DFT results

At the r²SCAN level, P-4m2 GaAlAs2 with 3.4×10²⁰ C atoms/cm³ occupying 3.12% of the Al positions (ordered alloy phase, periodic dopants in the neutral charge state, undoped r2SCAN lattice vectors, spin-orbit effects omitted) (remark: not checked against measurements) shows a computed change in the band gap on doping (between the host-like band edges) of -0.043 eV.